Calculated properties

pair of bare W(110) and, as its reference, amorphous SiO2 with 4.1 OH/nm², initial uptake of HfCl4 after the inhibitor benzotriazole (100 Pa; a layer with a one-molecule gap in each cell wherever it stays), precursor at 10 Pa by transition-state theory on rev-vdW-DF2//r2SCAN+rVV10 (no better than guessing on published processes) (remark: this method missed its lab check on sticking probabilities; first steps on ideal surfaces, not a film's selectivity; one patch of a glass that a learned potential made; the limits are for a further step that takes 1 s or no time; the slab has a lower form; this approach missed its lab check on selectivity; uptake on SiO2 may be too low; uptake on W(110) may be too high) -> minimum log10 ratio of the uptake rate on W(110) to that on SiO2 at 150 °C 0.0, upper bound on log10 of the uptake-rate ratio, W(110) to SiO2, at 150 °C 3.7